Simulation summary

Within PBEsol, neutral interstitial germanium in Ba3Ge2Si2 [#71] (35-atom simulation cell, with respect to the elemental phases) (remark: doubtful: two programs disagree under PBEsol) is found to have a formation energy of 0.96 eV. Co2Cu3Ni(11-20) surface [#156] (6.2-Å-thick slab) was studied in vdW-DF-cx (remark: doubtful: it includes the strain energy of another functional's geometry), where its surface energy equals 2.72 J/m². A neutral indium vacancy defect in Co2InNi2Sb [#187] (36-atom simulation cell, with respect to the elemental phases) was studied in PBEsol (remark: not the ground state), where its formation energy equals -0.01 eV. Substitutional niobium on the tin site in rock-salt SeSn [#225] (sublattice concentration 1/16) was studied in MS1 (remark: doubtful: it includes the strain energy of another functional's geometry), where its substitution energy equals 0.91 eV. Within PET-MAD-S 1.6 (machine-learned potential), Sc6In2N [Fm-3m] is found to have a lowest optical phonon at the zone centre (negative if imaginary) of 105.4 cm⁻¹. A neutral selenium vacancy defect (site 2 of 2) in GaSe2TeY4 [#10] (32-atom supercell) was studied in HSE06, where its density of states within about 0.4 eV of the Fermi level equals 0.349 states/eV per atom. Substitutional chlorine on the sulfur site in SSiY2 [#141] (dopant: Cl, 6.25%) was studied in r²SCAN, where its lattice constant a equals 5.706 Å, its lattice constant c equals 11.47 Å, its mean distance from the doped site to its 6 nearest neighbours equals 2.943 Å and its change in volume per atom equals 0.221 %. Within HSE06, ordered Cd0.5Hg0.5S0.75Se0.25 [#6] is found to have a volume of 26.6 Å³ per atom. A neutral aluminum-on-germanium antisite defect in AlGeSc [#129] (24-atom simulation cell, with respect to the elemental phases) was studied in PET-MAD-S 1.6 (machine-learned potential), where its formation energy equals 0.52 eV. A neutral magnesium vacancy defect (site 1 of 7) in Mg14NiSn [#38] (32-atom supercell) was studied in TM, where its density of states within about 0.4 eV of the Fermi level equals 0.411 states/eV per atom. Within SevenNet-0 (machine-learned potential), PbGeGa2F10 [C2] (remark: doubtful: the cell and its end members may not have kept one structure) is found to have an energy of mixing from PbGaF5 and GeGaF5 in the C2/c structure of 11.71 meV/atom. Within r2SCAN+SOC, Ag6La5Sr [#65] is found to have a density of states within about 0.4 eV of the Fermi level of 0.876 states/eV per atom.